First-principles data

DFT (r2SCAN) gives the LaMo$_{2}$SbO$_{9}$(10$\bar{1}$) surface (#15) (terminated by Sb over a half-occupied layer of O, O, O, Mo, a half-occupied layer of O and MoO) a Sb surface-atom displacement along the outward normal, referenced to the slab center of -0.30 Å.
r2SCAN+rVV10 predicts that the (110) surface plane of cesium indium phosphide Cs$_{3}$InP$_{2}$ (#2) (terminated by Cs over Cs and 2 Cs) has a Cs surface-atom displacement along the outward normal, referenced to the slab center of -0.14 Å.